Computed values

## Sc3Se2S (Immm, No. 71), (001) surface plane, 11.4 Å thick film
r²SCAN+SOC results
surface energy γ: 0.74 J/m²

## Pt4Rh5 (I4/mmm, No. 139), (001) surface plane, 5.8 Å thick film
PET-OMat-S (machine-learned potential) results
surface energy γ: 2.21 J/m²

## BiNbZr2 (P4/mmm, No. 123), (110) surface plane, 15.5 Å thick film
DFT (PBEsol) results
surface energy γ: 1.36 J/m²

## WYN2 (Pnma, No. 62), (001) surface plane, 15.6 Å thick film
DFT (r2SCAN) results
surface energy γ: 2.38 J/m²

## La3PdSn3Ge2 (P-62m), (10-10) surface, 6.6 Å film
BEEF-vdW results
remark: doubtful: it includes the strain energy of another functional's geometry
surface energy γ: 0.69 J/m²

## SnScTe (P4/nmm, No. 129), (101) surface plane, 11.1 Å thick film
r²SCAN+SOC results
surface energy γ: 0.64 J/m²

## Au8Pd (I4/mmm, No. 139), (110) surface plane, 12.2 Å thick film
PET-MAD-S 1.6 (machine-learned potential) results
surface energy γ: 1.08 J/m²

## K2CdCl4 (C2/m), (100) surface, 5.7 Å film
r²SCAN+D3(BJ) results
surface energy γ: 0.33 J/m²

## CuAuBa2 (Amm2, No. 38), (010) surface plane, 9.1 Å thick film
DFT (PBEsol) results
surface energy γ: 0.60 J/m²

## Ga3InN2Sb2 (Cm, No. 8), (010) surface plane, 7.6 Å thick film
DFT (r2SCAN) results
surface energy γ: 0.34 J/m²

## Ga2Zn5La (Immm, No. 71), (010) surface plane, 14.1 Å thick film
DFT (PBEsol) results
surface energy γ: 1.11 J/m²

## Al2Hf6N (Fm-3m, No. 225), (111) surface plane, 5.0 Å thick film
DFT (PBEsol) results
surface energy γ: 1.96 J/m²